Calculated properties

## TiWSi2C4 in P3m1, no. 156
MACE-MPA-0 (machine-learned potential) results
remark: doubtful: the cell is unstable against strain in DFT
isotropic shear modulus μ (Hill approximation): 71.09 GPa
E_VRH: 187.6 GPa
second-order elastic constant C11: 298.8 GPa
second-order elastic constant C12: 112.8 GPa
second-order elastic constant C13: 106.4 GPa
second-order elastic constant C33: 309.0 GPa

## ZrTaSnSe6 in P3m1
r2SCAN+rVV10 results
N(E) within ~0.2 eV of E_F: 0.292 states/eV per atom

## CdCuCsSe2 in Cmme, no. 67
DFT (r2SCAN) results
average volume per atom: 30.0 Å^3/atom

## Mg3CdO4 in P4/nmm
SOGGA results
calculated band gap E_g: 1.21 eV

## W5Ti3 in Pmm2, no. 25
r2SCAN+SOC results
N(E) within ~0.2 eV of E_F: 1.046 states/eV per atom

## Cu2TiSi in F-43m, no. 216
DFT (r2SCAN) results
average volume per atom: 12.9 Å^3/atom

## Ba2HfSe4 in I4/mmm
DFT (r2SCAN) results
unit cell dimension a: 5.162 angstrom
unit-cell parameter c: 16.42 angstrom
ρ_calc: 5.837 g/cc
average nearest-neighbor distance: 2.788 angstrom

## Na2Sb2STe2Se in P1
DFT-PBEsol results
formation enthalpy: -0.51 eV/atom